DFT results

- rock-salt YBi in Fm-3m: r2SCAN+rVV10 small-sphere absorption in water over the 400–700 nm range 12 μm²/μm³, small-sphere absorption in water over the 700–1350 nm range 3.9 μm²/μm³
- Sc₄PtGa₃ in Pmm2, no. 25: r²SCAN small-sphere absorption in water over the 400–700 nm range 20 μm²/μm³, small-sphere absorption in water over the 700–1350 nm range 5.3 μm²/μm³
- Ca₂MgNi₄Sb₃ in P-4m2, no. 115: r²SCAN small-sphere absorption in water over the 400–700 nm range 26 μm²/μm³, small-sphere absorption in water over the 700–1350 nm range 7.8 μm²/μm³
- Cu₂MnSbO₄ in P-3m1, no. 164: r2SCAN+U small-sphere absorption in water over the 400–700 nm range 9.7 μm²/μm³, small-sphere absorption in water over the 700–1350 nm range 5.7 μm²/μm³
- zinc monoarsenide in Cm, no. 8: r²SCAN small-sphere absorption in water over the 400–700 nm range 6.8 μm²/μm³, small-sphere absorption in water over the 700–1350 nm range 2.0 μm²/μm³
- RhTe₅ in Cmmm, no. 65: r2SCAN+rVV10 small-sphere absorption in water over the 400–700 nm range 16 μm²/μm³, small-sphere absorption in water over the 700–1350 nm range 2.7 μm²/μm³
- CaLa2Cu3 in P4/mmm: r²SCAN small-sphere absorption in water over the 400–700 nm range 25 μm²/μm³, small-sphere absorption in water over the 700–1350 nm range 7.4 μm²/μm³
- MnCoAl₅ in P4/mmm, no. 123: r²SCAN small-sphere absorption in water over the 400–700 nm range 14 μm²/μm³, small-sphere absorption in water over the 700–1350 nm range 5.5 μm²/μm³
- Y3CuGe3 in C2/m: r²SCAN small-sphere absorption in water over the 400–700 nm range 13 μm²/μm³, small-sphere absorption in water over the 700–1350 nm range 6.7 μm²/μm³
- Hf₄BiSbP₂ in P-6m2, no. 187: r²SCAN small-sphere absorption in water over the 400–700 nm range 13 μm²/μm³, small-sphere absorption in water over the 700–1350 nm range 5.5 μm²/μm³
- Sr₂Ir₂Zn in Immm, no. 71: r²SCAN small-sphere absorption in water over the 400–700 nm range 17 μm²/μm³, small-sphere absorption in water over the 700–1350 nm range 6.0 μm²/μm³
- Nb12ZnIn3 in Pmmm: r²SCAN small-sphere absorption in water over the 400–700 nm range 12 μm²/μm³, small-sphere absorption in water over the 700–1350 nm range 4.4 μm²/μm³